the dissociation of Al(NH2)3⁺ into Al(NH2)2 and NH2⁺ in the gas phase was studied in ωB97M-V//ωB97X-D3(BJ) (remark: not checked against measurements), where its E_diss at 0 K equals 6.82 eV.
An In atom (bonded to 5 O; 2.48 Å from the defect) at interstitial H (charge -1; as H on metal; nearest metals In at 1.8 Å, In at 2.5 Å, In at 2.9 Å, Zn at 3.3 Å and Zn at 3.5 Å) in amorphous In-Ga-Zn oxide (In:Ga:Zn = 4:1:1) was studied in HSE06 on r2SCAN geometries (remark: such values missed their lab check, which had only other elements; a learned potential made the glass; usually not the lowest form at this charge; includes a lasting rearrangement of the glass), where its ¹¹⁵In quadrupolar coupling constant C_Q equals 357 MHz.
Within r2SCAN meta-GGA, an In atom (bonded to 4 O at 2.07 to 2.11 Å) in amorphous In-Zn mixed oxide with a molar In-to-Zn ratio of 1:1 (defect-free, quenched sample 2) (remark: such values missed their lab check, which had only other elements; a learned potential made the glass) is found to have a ¹¹⁵In quadrupolar coupling constant C_Q of 235 MHz and an electric-field-gradient (EFG) asymmetry η of 0.42.
Within r2SCAN+rVV10, the reaction Mo(NtBu)2(NMe2)2 → Mo(NtBu)(NMe2)2* + NtBu* (Mo(NtBu)2(NMe2)2 = bis(tert-butylimido)bis(dimethylamido)molybdenum) at a full inhibitor layer of pyridine (bound by pyridine → C5H4N* + ½ H2; 4.6 per nm²), less one molecule per cell, on bare Mo(110) (1.54 nm² cell) (remark: not checked against measurements; from a constrained structure, not a true saddle; its electronic state is in doubt; the inhibitors move aside, over an unknown barrier) is found to have an energy of the transition state with respect to the separated reactants of 3.94 eV, a ΔE‡ (from the adsorbed state) of 4.80 eV and a shift of the transition-state energy by the inhibitor, inhibited less uninhibited surface, each at its best site of 8.77 eV.
A substitutional Cr impurity at the Ga site (Cr(Ga)) in beta-Ga2O3 (space group C2/m) (octahedral Ga site, neutral, 3 unpaired electrons, 1e20 defects/cm³) was studied in HSE06 (partly with r2SCAN force constants) + T-matrix and Boltzmann transport (remark: the same calculation in r2SCAN missed its lab check; leaves out scattering by the defect's spin or reorientation; the longest shear waves are probably too slow), where its mode-averaged phonon-defect scattering rate at 1 THz with only the interatomic force constants (IFCs) perturbed equals 0.039 ns⁻¹.
A Zn atom (bonded to 5 O; 3.51 Å from the defect) at an O vacancy (charge +2; the missing O was bonded to 2 In and 2 Zn; nearest metals Zn at 2.0 Å, In at 2.4 Å, In at 2.4 Å, Zn at 3.0 Å and Ga at 3.4 Å) in amorphous In-Ga-Zn oxide (In:Ga:Zn = 1:1:2) was studied in LAK on r2SCAN geometries (remark: such values missed their lab check; a learned potential made the glass; includes a lasting rearrangement of the glass), where its C_Q(⁶⁷Zn) equals -21.2 MHz.
Within r2SCAN+rVV10, the reaction Ga(CH3)3(g) → Ga(CH3)2* + CH3* (dissociative adsorption; Ga(CH3)2 goes to the P atom and CH3 to the In atom) at two bonded surface atoms (bare In and bare P) on clean (110)-oriented InP surface (1.47 nm² cell) (remark: not checked against measurements) is found to have an adsorption energy E_ads of the reactant (negative = exothermic) of -1.25 eV and an energy of reaction from isolated reactants to product of -1.26 eV.
Within r2SCAN+rVV10, the reaction Si-O + H2 → Si-H + H-O of one molecule with one Si-O bond in amorphous SiOCN with 11% H (modelled as Si40O40N18C10H14) (at one 1.62 Å bond picked as typical, with the attacked Si bonded to 3 O and 1 N, and the leaving O to 2 Si at an angle of 120° to the bond, at the transition state) (remark: the glass is a bond-switching model; the attacked bond doesn't fully break) is found to have a Bader charge on Si at the site of attack of 3.18 e, a Bader charge q(O) of the leaving atom of -1.56 e, a q_Bader(attacking H of the molecule) of -0.61 e and a Bader charge of the transferred hydrogen of 0.58 e.
Ta(HBr)(NH)Br3 adsorbed on N-terminated ε-TaN(10-11) was studied in rev-vdW-DF2, where its tantalum–nitrogen bond length in the adsorbate equals 2.02 Å and its nitrogen–hydrogen bond length in the adsorbate equals 1.03 Å.
Si-Ge bond breaking by H2O in the water-solvated SiH(GeH3)(SiH3)-GeH3 cluster model of SiGe (3 further explicit waters, in pure water, associative path) was studied in PBE0-D3(BJ)/SMD//B3LYP-D4 (remark: this method missed its lab check), where its Gibbs free energy of the reactant complex relative to the separated reactants at 25 °C equals 19.9 kJ mol⁻¹, its G_rel of the 1st intermediate (adduct, T = 25 °C, referenced to separated reactants) equals 111.6 kJ mol⁻¹, its Gibbs free energy change at 25 °C from the separated reactants to the second intermediate, with the bond broken and a new group bonded to the central atom equals 109.2 kJ mol⁻¹, its G_rel of the 3rd TS (2 H transfers, T = 25 °C, separated reactants as reference) equals 106.4 kJ mol⁻¹ and its G(product complex) − G(separated reactants) at 25 °C equals -3.4 kJ mol⁻¹.
A Si dangling bond (backed by two Si and one Ge, a centre of the Pb family) near the interface of SiO2 on pseudomorphic Si0.5Ge0.5(001) with the in-plane lattice constant of Si (0.9 Å into the Si0.5Ge0.5 from interface 1) was studied in HSE06 hybrid DFT (remark: one site in one model; this method failed its lab check on Si and SiC), where its vertical trap level above E_V of Si0.5Ge0.5, charge state 0 → -1 equals 0.74 eV, its relaxation energy after the vertical transition from charge 0 to -1 equals 0.43 eV, its vertical trap level above E_V of Si0.5Ge0.5, charge state -1 → 0 equals -0.08 eV, its relaxation energy after the vertical transition from charge -1 to 0 equals 0.39 eV and its ΔQ between the relaxed geometries of charge states 0 and -1 equals 3.3 amu^½ Å.
polar orthorhombic (Pca21) ZrO2 ((001) film at 0% biaxial strain, single domain, axis 1 the long one and 3 along the polarization as counted from fluorite) was studied in DFT-LDA (remark: not checked against measurements), where its piezoelectric coefficient e33 equals -1.78 C/m2, its piezoelectric coefficient e31 equals -1.21 C/m2, its piezoelectric coefficient e32 equals -1.72 C/m2, its piezoelectric coefficient e15 equals -0.19 C/m2 and its piezoelectric coefficient e24 equals 0.77 C/m2.
Within r2SCAN+rVV10, K (single atom) / free-standing pristine 1L GaS (where it lands) is found to have a q_Bader(K) of 0.90 e and a nearest-neighbor K–S distance of 3.12 Å.
Within r2SCAN-D4//ωB97X-D3(BJ), gaseous OsOF4⁻ (doublet, anion of: tetrafluorooxoosmium) is found to have an electronic spin-state splitting E_quartet − E_doublet of 0.01 eV.
Within HSE06 hybrid DFT, the Al-vacancy pair (Al(Zn)–V(Zn)) in InGaZnO4 (space group P2/m) (Ga and Zn ordered in rows, charge 0, spin 1/2, about C1 symmetry, nucleus: Ga with 5 O at 1.87 to 2.17 Å, 1.9 Å from the atom with the most spin) (remark: this charge is never the stable one; the isotropic part lacks core polarization) is found to have a ⁶⁹Ga A-tensor eigenvalue of least magnitude of -97.0 MHz, a gallium-69 hyperfine parameter along the principal axis of second-strongest coupling of -98.7 MHz and a principal value of A(⁶⁹Ga) with the greatest magnitude of -102 MHz.
Within ωB97X-D3(BJ), gaseous BCl3(NH3) (name: amminetrichloroboron) is found to have a distance from central B to ligand Cl of 1.827 Å, a d(B–N) of 1.622 Å, a narrowest Cl–B–Cl angle of 113 °, a largest Cl–B–Cl bond angle of 114 ° and a Cl–B–N angle of 105 °.
The initial uptake of tricarbonyl(1,3-cyclohexadiene)ruthenium with no inhibitor on Cu2O(100) at a bridging OH coverage of 5.6 nm⁻² (a proxy for the native oxide on Cu) versus amorphous SiO2 at a surface OH coverage of 4.1 nm⁻² (precursor at 10 Pa) was studied in transition-state theory on optB88-vdW//r2SCAN+rVV10 (no better than guessing on published processes) (remark: r2SCAN+rVV10 missed its lab check on sticking probabilities; first steps on ideal surfaces, not a film's selectivity; one patch of a glass that a learned potential made; the limits are for a further step that takes 1 s or no time; the slab has a lower form; this approach missed its lab check on selectivity; uptake on SiO2 may be too low), where its lower limit of log10 of the uptake rate on oxidised Cu over that on SiO2 at 150 °C equals -9.6, its lower limit of log10 of the uptake rate on oxidised Cu over that on SiO2 at 250 °C equals -7.7, its lower limit of log10 of the uptake rate on oxidised Cu over that on SiO2 at 350 °C equals -6.5, its upper end of the estimated range of log10 of the oxidized Cu to SiO2 uptake rate ratio at 150 °C equals -1.1, its upper end of the estimated range of log10 of the oxidized Cu to SiO2 uptake rate ratio at 250 °C equals 0.7 and its upper end of the estimated range of log10 of the oxidized Cu to SiO2 uptake rate ratio at 350 °C equals 0.4.
Within r2SCAN with HSE06 band edges, Al on Mg's site in MgO (space group Fm-3m) (with the pure elements as reservoirs) (remark: not checked against measurements) is found to have a ΔH_f (E_F = E_VBM + E_g/2) of -0.43 eV and an energetically most favorable charge state, Fermi level halfway between VBM and CBM of 1 e.
Within HISS, a Si dangling bond (backed by two Si and one O) near the interface of HfO2/SiO2 on Si(001) (0.6 Å into the Si from interface 1, the upper (001) face of Si against SiO2, total charge 0, reaction: Si• + H2S → Si-SH + H) (remark: one path at one site in one model; the released atom ends up bonded, not free; not checked against measurements) is found to have a reaction energy, ΔE of -1.05 eV.
In on Si's site at the triple Shockley stacking fault (5,3) on (0001) in SiC (space group P63mc) (4H polytype, Zhdanov numbers counted towards the Si face, charge -1) was studied in r2SCAN (VASP), where its QTAIM charge of In in the site adjacent to the fault plane equals 1.2 e, its closest indium–carbon contact at the position nearest the plane of the fault equals 2.120 Å, its distance of the In atom from its nominal position when occupying the site nearest the fault plane equals 0.00 Å, its Q_Bader(In), far from the fault equals 1.2 e, its smallest indium–carbon separation well away from the fault equals 2.122 Å and its off-center displacement of In far from the fault equals 0.01 Å.
monoclinic (P21/c) HfO2 with Y on 12.5% of the cation sites and compensating vacancies on 3.12% of the O sites, with the dopants filling adjacent cation planes in turn, normal to the polar phase's a axis (stress-free, Hf28Y4O62 cell) was studied in DFT-LDA, where its average low-frequency dielectric constant at constant strain equals 16.9, its smallest eigenvalue of the static ε_r tensor at zero strain change equals 14.2, its intermediate principal component of the static permittivity tensor (clamped) equals 17.6 and its highest principal static k value at fixed strain equals 18.9.
Within r2SCAN meta-GGA, an O atom (bonded to 3 In; to 4 In without the defect; 3.28 Å from the defect) at an O vacancy (charge +2; the missing O was bonded to 4 In; nearest metals In at 2.0 Å, In at 2.2 Å, In at 2.3 Å, In at 3.0 Å and Ga at 3.2 Å) in amorphous In-Ga mixed oxide with a molar In-to-Ga ratio of 3:1 (remark: not checked against measurements; a learned potential made the glass; without the cell's charged background, about 0.2 eV higher per unit of positive charge; with the core hole its sign may differ) is found to have an O 1s BE shift (initial state only) vs. mean O BE of the defect-free film of 0.09 eV and an initial-state oxygen 1s core-electron binding energy minus that of the same atom without the defect of -0.10 eV.
Within ωB97M-V//ωB97X-D3(BJ), the gas-phase dissociation GeMeF⁺ → GeMe⁺ + F (remark: not checked against measurements) is found to have an E_diss at 0 K of 3.33 eV.
cleavage of the MoBr4–Br bond in gas-phase MoBr5 was studied in ωB97M-V//ωB97X-D3(BJ) (remark: not checked against measurements), where its bond dissociation energy (BDE) at 0 K equals 0.96 eV.
Within r2SCAN meta-GGA, an O atom (bonded to 3 In and 1 Zn at 1.98 to 2.22 Å) in amorphous In-Zn mixed oxide with a molar In-to-Zn ratio of 2:1 (defect-free, quenched sample 2) (remark: such values missed their lab check; a learned potential made the glass) is found to have a ¹⁷O quadrupole coupling C_Q (eQV_zz/h) of -1.75 MHz and an electric-field-gradient (EFG) asymmetry η of 0.20.
The (221) facet of CoSi2 (fluorite structure, unreconstructed, terrace ending in a whole Si-Co-Si layer, vicinal to (111), lowest-energy edge termination in PBEsol at midway chemical potentials, whose least coordinated atom is Co with 6 neighbours, stoichiometric) was studied in RPBE on rescaled PBEsol geometries (remark: not checked against measurements), where its surface energy per unit area equals 1.49 J/m2.
the gas-phase DEA reaction BBrI2 + e⁻ → BBrI + I⁻ was studied in PBE0-D3(BJ)//ωB97X-D3(BJ) (remark: not checked against measurements), where its thermochemical threshold E_th(0 K) equals 0.39 eV.
A substitutional Cu impurity at the In site (Cu(In)) in cubic In2O3 (charge +1, spin 3/2, on the In site with 6 O at a mean 2.18 Å, about C1 symmetry, nucleus: O with 1 Cu at 2.01 Å and 3 In at 2.17 to 2.23 Å, 2.01 Å from the atom with the most spin, mean of 2 alike) was studied in r2SCAN on HSE06 geometries (remark: the ground state is unsure; in a test radical the isotropic part was over 25% off the all-electron value), where its a_iso(¹⁷O) equals -18.4 MHz and its anisotropic ¹⁷O hyperfine coupling constant b (A∥ = a + 2b) equals -9.63 MHz.
the cleavage of the Si–N bond of the silicon nitride cluster model Si(OH)F2-NHSiH3 by H3PO4 in aqueous solution (3 further explicit waters, etchant at 1 mol/L, associative path) was studied in PBE0-D3(BJ)/SMD//B3LYP-D4 (remark: this method missed its lab check; ωB97M-V's Si-N barriers are far below those from measured etch rates), where its Δ‡G at 25 °C (greatest increase from the reactants or any preceding local minimum) equals 27.3 kJ mol⁻¹ and its log₁₀(k_TST/s⁻¹) per bond (25 °C, [etchant] = 1 M) equals 8.0.
An O vacancy holding one H (charge 0; as H on metal; the missing O was bonded to 1 Ga and 3 Zn; nearest metals Ga at 1.6 Å, Zn at 2.0 Å, Zn at 2.1 Å, Zn at 2.8 Å and Ga at 3.2 Å) in amorphous Ga-Zn mixed oxide with a molar Ga-to-Zn ratio of 1:5 was studied in r2SCAN meta-GGA (remark: not checked against measurements; a learned potential made the glass; this form is never the stable one in HSE06), where its overall ESR hyperfine broadening from In, Ga and H nuclei (standard deviation σ) equals 47.8 mT, its residual In, Ga and H hyperfine-induced ESR width without the dominant nucleus (SD of the full spectrum about its centre) equals 4.2 mT and its PR_spin (fraction of cell, ≈150 atoms) equals 0.054.
Within harmonic transition-state theory on optB88-vdW//rev-vdW-DF2, splitting of Ru(CH2CHCHCH2)(CO)2* into co-products Ru(CH2CHCHCH2)(CO)* and CO* on the (0001) face of ruthenium (remark: the same calculation in rev-vdW-DF2 missed its lab check on barriers) is found to have a log10 of the forward rate constant in s⁻¹ at 200 °C of 9.1, a log10 of the forward rate constant in s⁻¹ at 300 °C of 9.8, a log10 of the forward rate constant in s⁻¹ at 400 °C of 10.3 and a lg(k_rev/s⁻¹) at 300 °C, site-normalised, unit coverages of 5.9.
Within PBEsol on r2SCAN geometries, nitrogen interstitial at the I_2 intrinsic stacking fault on the (0001) plane in Ti (space group P6_3/mmc) (remark: not checked against measurements) is found to have an E_seg at the most favorable fault site, negative for attraction to the fault of -0.105 eV.